Calculated properties

Crystal & Symmetry & Case & Functional & Remark & Result \\
\hline
MgTe & R$\bar{3}$m, No. 166 & +1% [11$\bar{2}$0] uniaxial strain & PET-OMat-S+D3(BJ) (machine-learned potential) & without LO-TO splitting & highest zone-center phonon 260 cm-1 \\
MgSn$_{2}$ & R32, No. 155 & - & PET-OMAD-S (machine-learned potential) & - & formation energy -0.07 eV/atom \\
Y$_{3}$ScO$_{6}$ & R$\bar{3}$, No. 148 & +2% [11$\bar{2}$0] uniaxial strain & r2SCAN+D3(BJ) & without LO-TO splitting & highest zone-center phonon 633 cm-1 \\
Ga$_{3}$P$_{2}$As & I$\bar{4}$m2, No. 119 & - & DFT (r2SCAN) & without LO-TO splitting & highest zone-center phonon 372 cm-1 \\